Relaxed structures from a DFT study of the etch step HBr(g) → Br (on 1 Hf) + H (on 1 O), with the surface's Hf-F and Hf-F formed, and O-Hf and Hf-F parted (HBr splitting its H-Br bond, starting over Hf and O) on fluorinated monoclinic HfO2(-111), with 18.3 F per nm²

They can include metastable forms and reference structures, such as a clean host or a free molecule. Learned potentials proposed many of the starting structures, and made any amorphous part.

A slab (BrF48HHf36O48), relaxed in r2SCAN+rVV10 with the first 48 atoms held:
134
Lattice="11.8704 0 0 -4.9449 11.0328 0 0 0 27.5" pbc="T T F"
F 9.338 1.95 6.002
F 3.736 5.632 6
F -1.868 9.308 6
F 6.496 1.331 6.55
F 0.893 5.012 6.549
F 7.156 8.689 6.55
F 2.478 2.904 6.79
F 8.741 6.584 6.793
F 3.136 10.257 6.793
F -0.059 2.375 6.91
F 6.208 6.051 6.912
F 0.603 9.726 6.913
F 7.902 3.656 7.112
F 2.297 7.333 7.113
F -3.308 11.009 7.113
F 10.588 0.273 7.436
F 4.982 3.952 7.436
F -0.624 7.63 7.437
O 4.238 0.622 7.831
Hf 9.644 2.478 7.787
O -1.368 4.301 7.831
Hf 4.039 6.155 7.787
O 4.898 7.978 7.832
Hf -1.566 9.832 7.786
Hf 6.326 0.195 8.047
Hf 0.721 3.875 8.045
Hf 6.986 7.552 8.046
Hf 3.796 2.488 8.232
Hf -1.809 6.166 8.234
Hf 4.457 9.844 8.233
F 8.348 0.873 8.5
F 2.743 4.551 8.499
F -2.862 8.229 8.502
Hf 0.484 0.349 8.714
Hf 6.749 4.027 8.713
Hf 1.143 7.705 8.713
F 1.806 2.053 8.871
O 5.873 2.157 8.941
F 8.072 5.729 8.873
O 0.267 5.835 8.941
F 2.467 9.407 8.875
O 6.533 9.512 8.942
O -0.677 2.062 9.205
O 5.588 5.74 9.205
O -0.017 9.419 9.206
O 8.494 3.226 9.455
O 2.889 6.904 9.455
O -2.716 10.583 9.456
O 3.811 2.911 10.171
O -1.794 6.594 10.171
O 4.471 10.267 10.175
O 6.604 0.202 10.484
O 0.996 3.88 10.476
O 7.26 7.56 10.479
O 0.211 0.251 10.816
O 6.476 3.926 10.815
O 0.871 7.606 10.815
Hf 5.504 1.972 11.09
Hf -0.102 5.65 11.087
Hf 6.164 9.328 11.093
O 4.212 0.419 11.27
Hf -0.293 2.311 11.294
O -1.395 4.097 11.259
Hf 5.972 5.988 11.296
O 4.871 7.775 11.275
Hf 0.369 9.665 11.3
O 9.631 1.684 11.536
Hf 8.53 3.471 11.51
O 4.024 5.361 11.531
Hf 2.923 7.147 11.513
O -1.579 9.039 11.537
Hf -2.68 10.825 11.515
Hf 8.344 0.128 11.723
Hf 2.737 3.809 11.713
Hf -2.868 7.486 11.716
O 1.759 1.853 11.987
O 8.021 5.531 11.981
O 2.422 9.202 11.992
O 7.247 1.901 12.34
O 1.637 5.58 12.33
O -3.965 9.259 12.335
O 4.432 2.868 12.636
O -1.176 6.538 12.638
O 5.092 10.218 12.651
O -0.261 2.565 13.348
O 5.995 6.212 13.352
O 0.398 9.902 13.355
O 2.654 0.057 13.605
O 8.931 3.749 13.593
O 3.306 7.393 13.609
F 0.168 0.061 13.934
O 2.367 3.623 13.855
F 6.442 3.719 13.943
O -3.241 7.292 13.854
F 0.827 7.399 13.941
O 3.023 10.963 13.861
Hf 1.492 1.76 14.085
Hf 7.754 5.434 14.083
Hf 2.149 9.105 14.093
F 5.482 1.216 14.306
F -0.109 4.895 14.319
F 6.155 8.55 14.299
Hf 4.443 3.283 14.574
Hf -1.166 6.959 14.575
Hf 5.11 10.639 14.587
Hf 7.509 1.884 14.759
Hf 1.916 5.579 14.76
Hf -3.697 9.246 14.771
O 9.602 1.482 14.913
Hf -1.417 3.303 15.01
O 4 5.15 14.977
Hf 4.855 6.973 15.036
O -1.603 8.827 14.96
Hf -0.753 10.652 15.036
F 3.243 1.835 15.382
F -2.353 5.498 15.384
F 3.919 9.175 15.38
F 0.327 2.121 15.686
F 6.603 5.796 15.692
F 0.99 9.465 15.695
F 8.316 3.372 15.895
F 2.703 7.067 15.909
F -2.882 10.735 15.907
F 5.767 2.861 16.015
F 0.158 6.543 16.019
F 6.485 10.169 15.985
F 7.323 0.731 16.237
F 1.739 4.434 16.253
F 8.038 8.078 16.251
F 4.514 0.157 16.814
F -1.117 3.793 16.827
F 5.171 7.493 16.821
H 10.394 2.221 18.142
Br 9.932 0.896 18.398

A slab (BrF48HHf36O48), relaxed in r2SCAN+rVV10 with the first 48 atoms held:
134
Lattice="11.8704 0 0 -4.9449 11.0328 0 0 0 27.5" pbc="T T F"
F 9.338 1.95 6.002
F 3.736 5.632 6
F -1.868 9.308 6
F 6.496 1.331 6.55
F 0.893 5.012 6.549
F 7.156 8.689 6.55
F 2.478 2.904 6.79
F 8.741 6.584 6.793
F 3.136 10.257 6.793
F -0.059 2.375 6.91
F 6.208 6.051 6.912
F 0.603 9.726 6.913
F 7.902 3.656 7.112
F 2.297 7.333 7.113
F -3.308 11.009 7.113
F 10.588 0.273 7.436
F 4.982 3.952 7.436
F -0.624 7.63 7.437
O 4.238 0.622 7.831
Hf 9.644 2.478 7.787
O -1.368 4.301 7.831
Hf 4.039 6.155 7.787
O 4.898 7.978 7.832
Hf -1.566 9.832 7.786
Hf 6.326 0.195 8.047
Hf 0.721 3.875 8.045
Hf 6.986 7.552 8.046
Hf 3.796 2.488 8.232
Hf -1.809 6.166 8.234
Hf 4.457 9.844 8.233
F 8.348 0.873 8.5
F 2.743 4.551 8.499
F -2.862 8.229 8.502
Hf 0.484 0.349 8.714
Hf 6.749 4.027 8.713
Hf 1.143 7.705 8.713
F 1.806 2.053 8.871
O 5.873 2.157 8.941
F 8.072 5.729 8.873
O 0.267 5.835 8.941
F 2.467 9.407 8.875
O 6.533 9.512 8.942
O -0.677 2.062 9.205
O 5.588 5.74 9.205
O -0.017 9.419 9.206
O 8.494 3.226 9.455
O 2.889 6.904 9.455
O -2.716 10.583 9.456
O 3.811 2.911 10.169
O -1.793 6.594 10.169
O 4.473 10.267 10.18
O 6.607 0.205 10.49
O 0.994 3.878 10.474
O 7.259 7.562 10.482
O 0.21 0.25 10.818
O 6.478 3.925 10.816
O 0.871 7.608 10.815
Hf 5.5 1.973 11.091
Hf -0.101 5.649 11.086
Hf 6.162 9.33 11.101
O 4.21 0.42 11.267
Hf -0.293 2.312 11.297
O -1.398 4.098 11.26
Hf 5.972 5.989 11.294
O 4.87 7.775 11.276
Hf 0.371 9.669 11.3
O 9.63 1.684 11.537
Hf 8.532 3.473 11.507
O 4.024 5.361 11.526
Hf 2.922 7.145 11.512
O -1.575 9.041 11.539
Hf -2.68 10.826 11.514
Hf 8.352 0.123 11.731
Hf 2.738 3.809 11.712
Hf -2.864 7.486 11.711
O 1.761 1.852 11.984
O 8.024 5.53 11.98
O 2.426 9.202 11.99
O 7.247 1.9 12.35
O 1.635 5.579 12.327
O -3.961 9.26 12.336
O 4.43 2.869 12.633
O -1.174 6.534 12.633
O 5.091 10.214 12.672
O -0.257 2.579 13.346
O 5.995 6.22 13.348
O 0.41 9.926 13.351
O 2.645 0.051 13.61
O 8.905 3.727 13.602
O 3.295 7.378 13.605
O -3.234 7.292 13.844
F 0.165 0.072 13.921
O 2.364 3.629 13.851
F 6.432 3.729 13.939
F 0.821 7.409 13.934
O 3.028 10.964 13.873
Hf 1.488 1.768 14.079
Hf 7.751 5.441 14.079
Hf 2.151 9.106 14.085
F 5.479 1.242 14.311
F -0.112 4.9 14.32
F 6.175 8.549 14.305
Hf 4.433 3.291 14.579
Hf -1.165 6.955 14.572
Hf 5.125 10.637 14.62
Hf 7.531 1.915 14.689
Hf -3.666 9.254 14.747
Hf 1.917 5.589 14.754
O 9.608 1.484 14.899
O -1.572 8.832 14.928
Hf -1.412 3.307 15.035
O 3.998 5.162 14.972
Hf 4.856 6.981 15.033
Hf -0.741 10.666 15.041
F 3.933 9.137 15.344
F 3.235 1.834 15.38
F -2.359 5.492 15.375
F 0.322 2.105 15.686
F 6.606 5.808 15.688
F 1.006 9.48 15.694
F 8.32 3.358 15.902
F 2.701 7.073 15.912
F -2.835 10.714 15.922
F 5.728 2.921 16.031
F 0.163 6.55 16.015
F 6.575 10.159 15.967
F 7.261 0.811 16.209
F 1.745 4.434 16.243
F 8.096 8.074 16.23
F 4.535 0.162 16.823
F -1.1 3.81 16.826
F 5.18 7.505 16.819
Br 4.689 11.021 17.997
H 8.329 0.547 18.101
